Simulation summary

transition-state theory on HSE06-D3(BJ)//r2SCAN+rVV10 predicts that the etch step (*N)2(*NH)SiF + HF(g) → (*N)(*NH)SiF2 + *NH (HF breaking the Si-N back bond (to *N), with a neighbouring group of the surface as the proton's relay) on NH2/NH-terminated a-Si3N4 (4.3 NH2 nm⁻², 4.3 NH nm⁻²) (attack on the 1.82 Å bond of the Si with pre-reaction bonds to F (1.61 Å) and N (1.70, 1.78, 1.82 Å), in a cell of 1.16 nm²) (remark: r2SCAN+rVV10 missed its lab check on barriers; its edge-sharing tetrahedra may be unusually reactive; one patch of a glass that a learned potential made; one site of one small amorphous model; the surface is metastable, as it has a lower form) has a decadic logarithm of the barrier-crossing frequency per vacant site in s⁻¹ from the gas at 1 Torr and 25 °C of -5.1, a decadic logarithm of the barrier-crossing frequency per vacant site in s⁻¹ from the gas at 1 Torr and 250 °C of -2.1, a decadic logarithm of the barrier-crossing frequency per vacant site in s⁻¹ from the gas at 1 Torr and 600 °C of -0.6, a base-10 log of the barrier-crossing rate constant (s⁻¹) at 25 °C, intermediate as initial state of -2.9, a base-10 log of the barrier-crossing rate constant (s⁻¹) at 250 °C, intermediate as initial state of 4.0 and a base-10 log of the barrier-crossing rate constant (s⁻¹) at 600 °C, intermediate as initial state of 7.8.

r2SCAN+rVV10 gives the band of the antisymmetric Ga-N stretch of NH bonded to three Ga (2 modes per cell) at the reacting site after the step H2O(g) → OH* + H* (at two bonded surface atoms (bare Ga and bare N)) on adsorbate-free GaN(10-10) (computational cell 1.3 nm² in area) (remark: the product may have lower forms) a mean internuclear distance r of the bonds taking part in the stretch of 1.946 Å and a longitudinal Cartesian force constant between the bonded atoms of 8.9 eV/Å².

r2SCAN+rVV10 predicts that the ZrSSe-on-SnSe2 bilayer, with the ZrSSe layer ordered S-Zr-Se upward, going from AbC AbC to AbC BcA stacking by sliding (stacking notation starts at the bottom, capitals mark anions, common in-plane lattice imposed on the layers) (remark: not checked against measurements) has a unit-cell parameter of 3.773 Å, a biaxial strain Δa/a0 of the SnSe2 sheet of -1.11 %, an equibiaxial strain of the ZrSSe layer, stacked S-Zr-Se from the bottom of 1.07 %, a magnitude of ΔV across a lone ZrSSe layer on this lattice of 0.092 V, a change in the electrostatic potential step (top vacuum minus bottom vacuum) of 14.4 mV and a magnitude of ΔP_2D/2 on switching (out-of-plane dipole per unit area) of 0.064 pC/m.

r2SCAN molecular dynamics gives a primary Ga recoil in cubic GaP (gallium monophosphide) (F-43m, no. 216) (144-atom simulation box at 0 K, 4 bonded P neighbours, impulse along [-1 1 0.2] at 43° to the direction towards one of them, Ga atom 3.8 Å forward along the recoil axis and 0.5 Å off it) (remark: not checked against measurements) a stored energy of the relaxed damage for a recoil energy of 13.1 eV of 6.43 eV and a stored energy of the relaxed damage for a recoil energy of 14.3 eV of 6.43 eV.

r2SCAN on HSE06 geometries gives N on O's site next to Zr on Hf's site in monoclinic HfO2 (P21/c) (charge +2, spin 1/2, on the O site with 3 Hf at a mean 2.08 Å, about C1 symmetry, nucleus: N with 1 O at 1.38 Å, 1 Zr at 2.15 Å and 1 Hf at 2.24 Å, part of the defect and with the most spin) an e²Qq/h (¹⁴N) of -6.92 MHz and a net unpaired spin inside the atomic Voronoi polyhedron of 0.763 electrons.

HISS gives an O vacancy near the interface of HfO2/SiO2 on Si(001) (model 2) (2.4 Å deep in a-SiO2 beyond interface no. 3 (second interface of SiO2 with HfO2), site bound to 2 Si) (remark: one site in one model; shallow levels aren't counted) an equilibrium charge state for any Fermi level position in the Si gap of 0.00 e.

r2SCAN meta-GGA gives an O vacancy near the a-Al2O3/ZnO(11-20) interface (interface 1, depth 1.7 Å into a-Al2O3, 3 aluminum neighbors) (remark: one site in one model; one charge is only metastable; a nearby site is lower; a lower state of another sort isn't counted; a lower structure may be missing; the same calculation in HSE06 missed its lab check) a +2/+1 CTL relative to the ZnO VBM of 2.68 eV and a +2/0 CTL relative to the ZnO VBM of 2.29 eV.

HSE06-D3(BJ)//r2SCAN+rVV10 predicts that the reaction O-H* + In(acac)3 → O-In(acac)2* + Hacac (first ligand exchange) on hydroxylated α-Al2O3(0001), with 15.3 bridging OH per nm² (simulation box cross-sectional area: 1.37 nm2) has a calculated E_LUMO − E_HOMO of the thin slab before the step (surface states counted) of 5.60 eV, a highest occupied level of the slab relative to the vacuum level before the reaction of -6.36 eV, a slab LUMO energy relative to vacuum before the reaction step of -0.76 eV, a calculated thin-slab band gap with surface states for the product surface after any gaseous product has desorbed of 4.34 eV, an E_HOMO − E_vac of the slab after the reaction step with any gaseous product removed of -6.01 eV and a slab ε_LUMO referenced to the vacuum level (after the step, any evolved gas removed) of -1.67 eV.